Calculated properties

At the optB86b-vdW on r²SCAN geometries level, Ti-site Zr in TiSi2 [Cmcm] (remark: not checked against measurements) shows a heat of solution of zirconium (references: bulk Zr and bulk Ti) of -0.01 eV.
At the r²SCAN on r²SCAN+rVV10 geometries level, one H2O molecule in a-Na2Si2O5 (energetically preferred site in one glass model, centered 2.28 Å from the nearest atom of the unperturbed network, closest approach H–O at 1.58 Å) (remark: not checked against measurements; a learned potential made the glass; bonds of the glass change; for the intact gas, which may also react with the glass) shows an E_sol (vs. free gas, < 0 if bound) of -1.01 eV.
At the r2SCAN level, one N atom captured by the Ti monovacancy in TiRu [Pm-3m] (1 Ru and 4 Ti around N, a single Ru shifted from its regular site to one normally occupied by Ti, counting the energy to form the vacancy, N2 gas as the N source, removed Ti placed in a pure Ti reservoir) (remark: not checked against measurements) shows a heat of solution without zero-point correction of 3.23 eV and a ZPE-corrected solution energy of 3.26 eV.
According to PBEsol on rescaled r²SCAN geometries, I in an interstitial position in AlIr [Pm-3m] (lowest-energy site, I coordinated by 2 Al and 4 Ir, host Al atoms pushed off their lattice sites, referenced to I2 gas) (remark: not checked against measurements; the real crystal is probably full of vacancies, unlike this ideal one; the small cell strains the interstitial, raising its energy) has a heat of solution without zero-point correction of 13.08 eV and an impurity solution energy after r2SCAN zero-point correction of 13.12 eV.
According to PBEsol on r²SCAN geometries, Li in an interstitial position in NiSi2 [Fm-3m] (remark: not checked against measurements) has a solution energy of Li relative to bulk Li of 0.49 eV.
At the PBEsol on r²SCAN geometries level, an additional molybdenum atom in the amorphous MgAl2O4 matrix (q = +1 e, Fermi level in mid-gap, arithmetic mean over the global-minimum sites of the cells) (remark: not checked against measurements; a learned potential made the glass; this method may prefer other sites) shows a solution energy relative to bulk Mo of 4.44 eV and a formation energy with μ_Mo set to the energy of an isolated Mo atom of -2.68 eV.
According to optB86b-vdW on r²SCAN geometries, W in an interstitial position in Ta2N [P-31m] (remark: not checked against measurements) has a solution energy of W relative to bulk W of 7.66 eV.
According to DD-PBE0 on r²SCAN geometries, an extra Ir atom in amorphous GeO2 (charge -1, Fermi level at mid-gap, mean over cells' lowest sites) (remark: not checked against measurements; a learned potential made the glass) has a formation energy with μ_Ir set to the energy of an isolated Ir atom of -1.68 eV.
At the optB86b-vdW on r²SCAN geometries level, C-site Ge in W2C [P-31m] (most favorable crystallographically distinct site, rich conditions limited only by the pure elements or spontaneous vacancies, no other intermetallics or compounds included) (remark: not checked against measurements) shows a solution energy of Ge under W-rich conditions, relative to bulk Ge of 4.49 eV and a solution energy of Ge under C-rich conditions, relative to bulk Ge of 4.65 eV.
At the RPBE on r²SCAN geometries level, Mo-site La in AlMo3 [Pm-3n] (remark: not checked against measurements) shows a heat of solution of lanthanum (references: bulk La and bulk Mo) of 3.75 eV.
According to PBEsol on r²SCAN geometries, Ta-site Re in Ta2C [P-3m1] (chemical potentials bounded by the elemental phases or spontaneous vacancy formation, competing compounds not considered) (remark: not checked against measurements) has a solution energy of Re under Ta-rich conditions, relative to bulk Re of 1.10 eV and a solution energy of Re under C-rich conditions, relative to bulk Re of 0.10 eV.
At the r2SCAN level, Rh-site K in RhSi [Pnma] (remark: not checked against measurements) shows a heat of solution of potassium (references: bulk K and bulk Rh) of 6.04 eV.